- InAlO3 (Cc), +3% uniaxial strain along [010]: DFT-PBE calculated bandgap 2.14 eV